Computed values

Sr₂HfNbO₆ (P4/mmm) by TPSS -> density of states within about 0.2 eV of the Fermi level 0.229 states/eV per atom
Sr<sub>2</sub>TiN<sub>2</sub>Br<sub>2</sub> (I4/mmm), under an applied pressure of 20 GPa by DFT-PBE -> volume 16.4 Å³ per atom